crystal; symmetry; theory; absorption of a small sphere in water (400 to 700 nm) [μm²/μm³]; absorption of a small sphere in water (700 to 1350 nm) [μm²/μm³]
Eu2Sc2Sn2O; I4/mmm; r2SCAN; 18; 5.5
Co4AlS8; F-43m; r2SCAN; 15; 2.4
ScHf3Zn4; Pmmm; r2SCAN; 14; 3.9
YScPt4Ga2; P-6m2; r2SCAN; 19; 6.0
Ni7As; Fm-3m; r2SCAN; 15; 3.6
CrPdAl2; P4/mmm; r2SCAN; 14; 6.0
BaCa2Zn2; Cmmm; r2SCAN; 48; 6.7
Ba2Pd2In3; C2/m; r2SCAN; 23; 6.9